Formula; Space group; Method; Remark; Density [g/cm3]; observed
wurtzite GaAs; P63mc; LDA; doubtful; 5.467; GaAs (zincblende, F-43m): density 5.32 g/cm³ (300 K)